Computed values

Formula, Symmetry, System, Method, Remark, Result
tetragonal AuCo, "P4/nmm, #129", -, WC, -, density of states N(E) averaged over approximately E_F ± 0.2 eV 0.803 states/eV per atom; average Fermi velocity 3.394 10⁵ m/s; DOS spin polarization near E_F -62.49 %; max. atomic spin moment m_s 1.692 Bohr magnetons
LiCd2GaS4, I-42m, -, HSE, without LO-TO splitting, top zone-centre optical mode 341 1/cm
rhombohedral AuIr₃, "R3̄m, #166", (0001) plane strained biaxially by +2%, SevenNet-0 (machine-learned potential), -, frequency of the lowest Γ-point optical mode (negative values denote imaginary frequencies) 41.84 1/cm
tetragonal ordered In₀.₅Ga₀.₅Sb₀.₅As₀.₅, "P4/nmm, #129", -, r²SCAN+SOC, -, volume 23.9 Å3/atom
tetragonal ordered CdSn₀.₅Ge₀.₅P₂, "I4̄, #82", (100) plane strained biaxially by +2.4%, HSE, without LO-TO splitting, top zone-centre optical mode 363 1/cm
tetragonal MgBaSe₂, "P4/mmm, #123", -, WC, doubtful: it includes the strain energy of another functional's geometry, alloy formation enthalpy from the Fm3̄m parent compounds MgSe and BaSe 293.1 meV/atom
tetragonal Ag₂RuSc₃, "P4/mmm, #123", -, HSEsol, without LO-TO splitting, top zone-centre optical mode 317 1/cm
hexagonal ordered ScTe₀.₅Se₀.₅, "P6̄m2, #187", -, GGA-PBEsol, without LO-TO splitting, top zone-centre optical mode 253 1/cm
cubic TiCaF₆, "Fm3̄m, #225", uniaxially strained by +2% along [110], GGA-PBEsol, without LO-TO splitting, top zone-centre optical mode 639 1/cm
triclinic WMnO₄, "P1̄, #2", -, BEEF-vdW, not the ground state, net magnetization 0.83 Bohr magnetons per atom
CaY2SnO6, R3, -, GGA-PBEsol, doubtful, hole effective mass m_h* harmonically averaged over directions 2.295 m0
tetragonal RhIr₅, "P4/mmm, #123", -, r²SCAN, -, "density of states N(E) averaged over approximately E_F ± 0.2 eV 0.927 states/eV per atom; direction-averaged ω_p 9.728 eV; bare in-plane plasma frequency ω_p,ab 9.969 eV; c-axis Drude plasma frequency 9.228 eV; direction-averaged ρλ 4.109 10⁻¹⁶ Ω m²; resistivity–mean free path product in the basal plane 3.888 10⁻¹⁶ Ω m²"
cubic RuTaSb, "F4̄3m, #216", uniaxially strained by +1.2% along [001], r²SCAN, -, volume 19.5 Å3/atom
tetragonal Pt₈Re, "I4/mmm, #139", -, HSEsol, -, calculated E_gap 0.00 eV
orthorhombic RhNiCa₂, "Immm, #71", -, PET-OMat-S (machine-learned potential), -, volume 20.0 Å3/atom
Ti3Co, Immm, -, r²SCAN, -, volume 14.8 Å3/atom